GW (G₀W₀@r2SCAN) run on L-antimony(III) oxyfluoride in Pnma finished: computed band gap = 5.22 eV